Computed values

| compound | case | functional | remark | initial-state O 1s binding-energy shift (relative to its element's mean in the defect-free film) [eV] | initial-state O 1s binding-energy shift (relative to the same atom without the defect) [eV] |
|---|---|---|---|---|---|
| a-InGaZnO4 model prepared by cooling at 3 K/ps | O atom (bonded to 1 In and 2 Ga; 2.84 Å from the defect) at an O vacancy holding one H (charge -1; as H on metal; the missing O was bonded to 1 In, 1 Ga and 1 Zn; nearest metals In at 1.7 Å, Ga at 1.8 Å, Zn at 2.1 Å, Zn at 2.8 Å and Ga at 3.1 Å) | DFT (r2SCAN) | not checked against measurements; a learned potential made the glass; metals trap two of the electrons, and in HSE06 such forms are almost never as stable as charge +1; without the cell's charged background, about 0.2 eV higher per unit of positive charge; with the core hole its sign may differ | 0.11 | -0.15 |